First-principles data

MgO, B substitutional on Mg adjacent to a Na substitutional on Mg, charge -1, Cs symmetry, local vibrational mode: the 2nd highest of 3 by HSE06 at r2SCAN's lattice (remark: its lab check passed, but had no case like this) → harmonic vibrational wavenumber 788 cm⁻¹
bare TiN(100), band of the umbrella of CH3 bonded to Si (3 modes per cell) at the reacting site after the step SiMe3Cl → SiMe3* + Cl*, 1.2 nm² cell by r2SCAN+rVV10 (remark: such values missed their lab check in r2SCAN+rVV10; the product may have lower forms) → intensity-weighted band center in the harmonic approximation 1294 cm⁻¹, harmonic wavenumber with deuterium substituted for hydrogen 1004 cm⁻¹
hydroxylated α-cristobalite SiO₂(101) (single silanols, 4.9 OH/nm²), band of the Si-O stretch of O bonded to Mg and Si (the higher in wavenumber of 2 such; one mode per cell) at the reacting site before the step Mg-O-H* + HfCl4 → Mg-O-HfCl3* + HCl (earlier: MgCp2 binds at O-H and loses Cp as CpH, then H2O replaces the grafted group's Cp with OH, releasing CpH), cell area 1.6 nm² by GGA-PBEsol (remark: such values missed their lab check in r2SCAN+rVV10; other bonds also changed, which the equation doesn't show) → ω_harm 1086 cm⁻¹
wurtzite GaN (P63mc), Si on Ga's site next to interstitial N, charge +1, Cs symmetry, local vibrational mode: the highest of 11, mainly a stretch of N-N by RPBE at r2SCAN's lattice → harmonic vibrational wavenumber 1268 cm⁻¹